DFT results

bare GaN(10-10) surface, reaction N2H4(g) → N2H3* + H* (dissociative adsorption; N2H3 goes to the Ga atom and H to the N atom) at two bonded surface atoms (bare Ga and bare N), 1.32 nm² cell; ωB97M-V//r2SCAN+rVV10 (remark: not checked against measurements); E_ads before reaction (negative = bound): -2.11 eV; reaction energy from separated reactants to product: -3.18 eV